Computed values

formula	system	functional	remark	result
substitutional Zn on an Hf site near the amorphous HfO₂/amorphous InGaZn₄O₇ interface	site in the amorphous HfO₂ film, 1.1 Å off interface 2, CN = 6 (O)	HSE06	one site in one model; a metastable level; not converged with the cell's size; this method missed its lab check	(-1/-2) charge transition level above the a-InGaZn₄O₇ VBM 1.22 eV; CTL (-1/-2) depth below the a-InGaZn₄O₇ CBM 1.26 eV; (-1/-2) charge transition level above the a-HfO₂ VBM 1.20 eV; CTL (-1/-2) depth below the a-HfO₂ CBM 4.35 eV
interstitial gallium near the interface between amorphous Al₂O₃ and the underlying amorphous InGaZn₄O₇	on the a-Al₂O₃ side, 4.6 Å from interface 2, bonds to O: 4 at charge +3, 1 at charge +1	HSE06	one site in one model; a metastable level; this method missed its lab check	(+2/+1) charge transition level above the a-InGaZn₄O₇ VBM 2.41 eV; CTL (+2/+1) depth below the a-InGaZn₄O₇ CBM 0.06 eV; (+2/+1) charge transition level above the a-Al₂O₃ VBM 2.26 eV; CTL (+2/+1) depth below the a-Al₂O₃ CBM 3.18 eV